According to PET-MAD-S 1.6 (machine-learned potential), Cd6SeTe5 (space group Cm) has a volume of 34.1 Å³/atom.